Computed values

monoclinic HfO₂, complex formed by a scandium dopant on a hafnium site and a zirconium dopant on a hafnium site, charge state -1 by r2SCAN (remark: such values missed their lab check, which had only other elements) → initial-state Hf 4f binding-energy shift from the perfect crystal (one atom 3.1 Å from the defect's centre) -0.27 eV